{"compound": "Ba3Sr2Si2N6", "space_group": "C2/c", "method": "r²SCAN+SOC", "r2SCAN gap with the coupling [eV]": 1.64}
{"compound": "CsKPbF6", "space_group": "P312", "method": "r²SCAN+SOC", "r2SCAN gap with the coupling [eV]": 4.61}